Formula & Space group & System & Functional & Remark & Result \\
\hline
anti-ThCr2Si2-type La₂BiO₂ & - & neutral H interstitial, 25-atom cell & PBEsol & - & density of states N(E) averaged over approximately E_F ± 0.4 eV 0.132 states/eV per atom \\
Ga2Al2N3As & P3m1 & neutral Ga vacancy (next to 4 N), 32-atom cell & PBE & doubtful & density of states N(E) averaged over approximately E_F ± 0.4 eV 0.083 states/eV per atom \\
C15 Au₂Na & - & neutral Au-site vacancy, 24-atom cell & r2SCAN & - & density of states N(E) averaged over approximately E_F ± 0.4 eV 0.251 states/eV per atom \\
ThTiB₄ & Cmmm & neutral B-site vacancy (site 1 of 3), 24-atom cell & r²SCAN+SOC & - & density of states N(E) averaged over approximately E_F ± 0.4 eV 0.357 states/eV per atom \\
Cr₃NiSb₄ & P3̄m1 & As dopant on a Sb site (next to 6 Cr), 6.25% As & PBEsol & - & density of states N(E) averaged over approximately E_F ± 0.4 eV 0.692 states/eV per atom; spin polarisation of the electronic states near the Fermi level -0.88 %; net spin magnetic moment per cell 32.1 μ_B; highest spin moment of any atom 2.716 μ_B \\
TiPO₄ & Cmcm & - & PBEsol & doubtful & density of states N(E) averaged over approximately E_F ± 0.4 eV 0.267 states/eV per atom \\
cubic ZrN & - & neutral Zr-site vacancy, 32-atom cell & PBE & - & density of states N(E) averaged over approximately E_F ± 0.4 eV 0.317 states/eV per atom \\
Nb₂CN & Imm2 & neutral N-on-C antisite, 32-atom cell & r2SCAN & - & density of states N(E) averaged over approximately E_F ± 0.4 eV 0.449 states/eV per atom \\
NiMoP₂ & P6₃/mmc & neutral Mo-on-P antisite, 32-atom cell & r2SCAN & - & density of states N(E) averaged over approximately E_F ± 0.4 eV 0.343 states/eV per atom \\
Co₃PdGeSi₃ & R3 & Sb dopant on a Ge site, 1 in 4 & r2SCAN & - & density of states N(E) averaged over approximately E_F ± 0.4 eV 0.389 states/eV per atom \\
HfTiTaNbB8 & Pmmm & - & revTPSS & - & density of states N(E) averaged over approximately E_F ± 0.4 eV 0.247 states/eV per atom \\
Hf₃TaTi₄Si₈ & Pm & neutral Hf-on-Ti antisite (site 3 of 4), 32-atom cell & PBEsol & - & density of states N(E) averaged over approximately E_F ± 0.4 eV 0.384 states/eV per atom \\
TiNbSi₄ & F222 & neutral Ti-on-Nb antisite, 36-atom cell & r2SCAN & - & density of states N(E) averaged over approximately E_F ± 0.4 eV 0.265 states/eV per atom \\
Pd & - & - & LDA & doubtful & density of states N(E) averaged over approximately E_F ± 0.4 eV 1.579 states/eV per atom \\
TiRuIr₂O₈ & Cmm2 & - & PBE & - & density of states N(E) averaged over approximately E_F ± 0.4 eV 0.499 states/eV per atom \\
Nb2W2Mo & I4/mmm & - & PBEsol & - & density of states N(E) averaged over approximately E_F ± 0.4 eV 0.509 states/eV per atom \\
CoZnO₂ & P4̄m2 & - & r2SCAN & - & density of states N(E) averaged over approximately E_F ± 0.4 eV 0.045 states/eV per atom; highest spin moment of any atom 2.315 μ_B \\
NiSi₂ & Fm3̄m & neutral Si-site vacancy, 24-atom cell & PBEsol & - & density of states N(E) averaged over approximately E_F ± 0.4 eV 0.276 states/eV per atom \\
BaMoO₃ & Cmmm & Sc dopant on a Mo site, under +2% of biaxial strain in the (110) plane (on the ordered crystal's own axes), 16.7% Sc & PBEsol & - & density of states N(E) averaged over approximately E_F ± 0.4 eV 0.339 states/eV per atom \\
ordered Zr₀.₅Ti₀.₅Si & P2₁/m & - & LDA & - & density of states N(E) averaged over approximately E_F ± 0.4 eV 0.392 states/eV per atom \\
Zr₂CN & P4/mmm & - & PBE & - & density of states N(E) averaged over approximately E_F ± 0.4 eV 0.243 states/eV per atom \\
Ba₂CuHgS₄ & P4/mmm & Ga dopant on a Hg site, 1 in 4 & PBEsol & - & density of states N(E) averaged over approximately E_F ± 0.4 eV 0.108 states/eV per atom \\
ordered W₀.₂₅Mo₀.₇₅C & Imm2 & Ti dopant on a W site, 1 in 4 & PBEsol & - & density of states N(E) averaged over approximately E_F ± 0.4 eV 0.281 states/eV per atom \\
Mo & - & Cr at a substitutional site, 1 in 32 & LDA & - & density of states N(E) averaged over approximately E_F ± 0.4 eV 0.675 states/eV per atom \\